monoclinic HfO$_2$ (P2$_1$/c, monoclinic), Zr-for-Hf substitution paired with the N interstitial (Zr$_\text{Hf}$–N$_\text{i}$), charge state +2, total spin 1/2, approximate point group C1; DFT-HSE06; total net spin on hafnium atoms 0.02 electrons; total net spin on nitrogen atoms 0.68 electrons; total net spin on oxygen atoms 0.31 electrons; total net spin on zirconium atoms -0.01 electrons
hafnon (HfSiO$_4$), vanadium-for-Hf substitution, defect charge 0, total spin 1/2, point symmetry close to D2d; r2SCAN on HSE06 geometries; total net spin on hafnium atoms 0.00 electrons; total net spin on oxygen atoms -0.06 electrons; total net spin on silicon atoms 0.00 electrons; total net spin on vanadium atoms 1.05 electrons
HfZrO4 (Pc), Mg on Hf's site next to Ta on Hf's site, polar orthorhombic phase, Hf and Zr in alternate (001) planes, charge -2, spin 1/2, about C1 symmetry; r2SCAN on HSE06 geometries; total net spin on hafnium atoms 0.02 electrons; total net spin on magnesium atoms 0.00 electrons; total net spin on oxygen atoms 0.23 electrons; total net spin on tantalum atoms 0.64 electrons; total net spin on zirconium atoms 0.12 electrons